Computed values

Q: What does HSE06 on r2SCAN geometries give for an In atom (bonded to 5 O; 3.74 Å from the defect) at interstitial H (charge -1; as a hydroxyl; nearest metals Zn at 2.5 Å, In at 2.5 Å, In at 2.5 Å, In at 2.7 Å and Zn at 2.9 Å) in a-In–Ga–Zn–O with cation ratio In:Ga:Zn = 4:2:3 (remark: such values missed their lab check, which had only other elements; a learned potential made the glass; it may ionize in a larger cell; metals trap two of the electrons, and in HSE06 such forms are almost never as stable as charge +1)?
A: The ¹¹⁵In quadrupolar coupling constant C_Q is 239 MHz.

Q: What does r²SCAN give for an In atom (neighbours O at 2.10, 2.11, 2.15, 2.27 and 2.34 Å; H at 1.89 Å; nearest metal Zn at 2.93 Å; 1.89 Å from the defect) at interstitial H (charge -1; as H on metal; nearest metals In at 1.9 Å, In at 1.9 Å, In at 2.4 Å, Zn at 2.7 Å and In at 3.0 Å) in a-In–Ga–Zn–O with cation ratio In:Ga:Zn = 10:1:1 (remark: such values missed their lab check, which had only other elements; a learned potential made the glass; usually not the lowest form at this charge)?
A: The ¹¹⁵In quadrupolar coupling constant C_Q is 269 MHz and the quadrupolar asymmetry is 0.34.

Q: What does r²SCAN give for an In atom (bonded to 6 O at 2.06 to 2.41 Å) in a-In–Ga–Zn–O with cation ratio In:Ga:Zn = 4:1:1 (sample 1, generated by quenching, no defect introduced) (remark: such values missed their lab check, which had only other elements; a learned potential made the glass)?
A: The ¹¹⁵In quadrupolar coupling constant C_Q is 317 MHz and the quadrupolar asymmetry is 0.76.

Q: What does LAK on r2SCAN geometries give for an In atom (bonded to 5 O; 3.10 Å from the defect) at interstitial H (charge -1; as H on metal; nearest metals Zn at 1.6 Å, In at 2.5 Å, Zn at 2.7 Å, Zn at 3.0 Å and In at 3.1 Å) in a-InGaZnO₄ at a low density of 4.75 g/cm³ (remark: such values missed their lab check, which had only other elements; a learned potential made the glass; usually not the lowest form at this charge; includes a lasting rearrangement of the glass)?
A: The ¹¹⁵In quadrupolar coupling constant C_Q is -147 MHz.

Q: What does LAK on r2SCAN geometries give for an In atom (bonded to 6 O at 2.13 to 2.25 Å) in amorphous In-Zn oxide (In:Zn = 2:1) (defect-free, quenched sample 2) (remark: such values missed their lab check, which had only other elements; a learned potential made the glass)?
A: The ¹¹⁵In quadrupolar coupling constant C_Q is 155 MHz.

Task: estimate the HSE06 on r2SCAN geometries result for an In atom (bonded to 6 O; 3.89 Å from the defect) at an O vacancy (charge 0; the missing O was bonded to 3 In and 1 Ga; nearest metals Ga at 1.8 Å, In at 1.8 Å, In at 2.2 Å, In at 2.5 Å and Ga at 3.3 Å) in amorphous In-Ga oxide (In:Ga = 1:1) (remark: such values missed their lab check, which had only other elements; a learned potential made the glass).
Answer: ¹¹⁵In quadrupolar coupling constant C_Q -191 MHz

Task: estimate the HSE06 on r2SCAN geometries result for an In atom (neighbours O at 2.12, 2.12, 2.20 and 2.20 Å; H at 1.84 Å; nearest metal Ga at 3.19 Å; 1.84 Å from the defect) at an O vacancy holding two H (charge +2; as one H on metal and a hydroxyl; the missing O was bonded to 2 In, 1 Ga and 1 Zn; nearest metals In at 2.0 Å, In at 2.2 Å, Ga at 2.2 Å, Zn at 2.9 Å and Ga at 3.4 Å) in a-In–Ga–Zn–O with cation ratio In:Ga:Zn = 3:1:2 (remark: such values missed their lab check, which had only other elements; a learned potential made the glass).
Answer: ¹¹⁵In quadrupolar coupling constant C_Q -169 MHz and quadrupolar asymmetry 0.52

Task: estimate the HSE06 on r2SCAN geometries result for an In atom (bonded to 5 O at 2.05 to 2.21 Å) in a-In–Ga–Zn–O with cation ratio In:Ga:Zn = 1:2:1 (sample 4, generated by quenching, no defect introduced) (remark: such values missed their lab check, which had only other elements; a learned potential made the glass).
Answer: ¹¹⁵In quadrupolar coupling constant C_Q 349 MHz

Q: What does HSE06 on r2SCAN geometries give for an In atom (bonded to 5 O at 2.08 to 2.21 Å) in amorphous oxide of In and Zn in the atomic ratio 1:1 (sample 1, generated by quenching, no defect introduced) (remark: such values missed their lab check, which had only other elements; a learned potential made the glass)?
A: The ¹¹⁵In quadrupolar coupling constant C_Q is 361 MHz.

Q: What does LAK on r2SCAN geometries give for an In atom (bonded to 5 O; 3.44 Å from the defect) at an O vacancy holding one H (charge +1; as H on metal; the missing O was bonded to 3 In and 1 Zn; nearest metals In at 2.0 Å, In at 2.2 Å, Zn at 2.2 Å, In at 2.7 Å and In at 3.5 Å) in a-In–Ga–Zn–O with cation ratio In:Ga:Zn = 5:1:3 (remark: such values missed their lab check, which had only other elements; a learned potential made the glass)?
A: The ¹¹⁵In quadrupolar coupling constant C_Q is -115 MHz.

Task: estimate the HSE06 on r2SCAN geometries result for an In atom (bonded to 6 O; 3.19 Å from the defect) at an O vacancy holding one H (charge +1; as H on metal; the missing O was bonded to 1 In and 3 Zn; nearest metals Zn at 2.0 Å, Zn at 2.1 Å, Zn at 2.4 Å, In at 2.5 Å and In at 3.0 Å) in amorphous In-Ga-Zn oxide (In:Ga:Zn = 3:1:1) (remark: such values missed their lab check, which had only other elements; a learned potential made the glass).
Answer: ¹¹⁵In quadrupolar coupling constant C_Q -351 MHz

Q: What does r²SCAN give for an In atom (bonded to 6 O; 2.46 Å from the defect) at interstitial H (charge +1; as a hydroxyl; nearest metals Ga at 2.4 Å, In at 2.5 Å, Ga at 2.5 Å, Zn at 2.6 Å and Ga at 2.9 Å) in amorphous In-Ga-Zn oxide (In:Ga:Zn = 2:2:1) (remark: such values missed their lab check, which had only other elements; a learned potential made the glass)?
A: The ¹¹⁵In quadrupolar coupling constant C_Q is -194 MHz and the quadrupolar asymmetry is 0.67.

Task: estimate the r²SCAN result for an In atom (bonded to 5 O; 3.78 Å from the defect) at an O vacancy holding one H (charge -1; as H on metal; the missing O was bonded to 1 Ga and 2 Zn; nearest metals Zn at 1.6 Å, Ga at 1.6 Å, Zn at 2.2 Å, Zn at 2.6 Å and In at 3.3 Å) in a-In–Ga–Zn–O with cation ratio In:Ga:Zn = 2:1:1 (remark: such values missed their lab check, which had only other elements; a learned potential made the glass; the structure isn't a minimum in HSE06; it may ionize in a larger cell; metals trap two of the electrons, and in HSE06 such forms are almost never as stable as charge +1).
Answer: ¹¹⁵In quadrupolar coupling constant C_Q 236 MHz and quadrupolar asymmetry 0.67

Q: What does HSE06 on r2SCAN geometries give for an In atom (bonded to 6 O; 3.53 Å from the defect) at an O vacancy holding one H (charge -1; as H on metal; the missing O was bonded to 3 In and 1 Ga; nearest metals In at 2.0 Å, Ga at 2.1 Å, In at 2.5 Å, In at 3.3 Å and In at 3.6 Å) in amorphous oxide of In and Ga in the atomic ratio 3:1 (remark: such values missed their lab check, which had only other elements; a learned potential made the glass; it may ionize in a larger cell; metals trap two of the electrons, and in HSE06 such forms are almost never as stable as charge +1; includes a lasting rearrangement of the glass)?
A: The ¹¹⁵In quadrupolar coupling constant C_Q is 149 MHz.

Task: estimate the r²SCAN result for an In atom (bonded to 5 O; 2.12 Å from the defect) at an O vacancy (charge +2; the missing O was bonded to 4 In; nearest metals In at 1.7 Å, In at 2.1 Å, In at 2.3 Å, In at 2.5 Å and Zn at 3.2 Å) in a-In–Ga–Zn–O with cation ratio In:Ga:Zn = 5:1:6 (remark: such values missed their lab check, which had only other elements; a learned potential made the glass; includes a lasting rearrangement of the glass).
Answer: ¹¹⁵In quadrupolar coupling constant C_Q 189 MHz and quadrupolar asymmetry 0.12

Q: What does HSE06 on r2SCAN geometries give for an In atom (bonded to 5 O and 1 H; to 5 O without the defect; 2.04 Å from the defect) at interstitial H (charge -1; as H on metal; nearest metals Zn at 1.7 Å, In at 2.0 Å, Zn at 2.4 Å, Zn at 3.1 Å and Ga at 3.3 Å) in a-In–Ga–Zn–O with cation ratio In:Ga:Zn = 1:1:4 (remark: such values missed their lab check, which had only other elements; a learned potential made the glass; usually not the lowest form at this charge; the sign means little, as η is near 1)?
A: The ¹¹⁵In quadrupolar coupling constant C_Q is 137 MHz.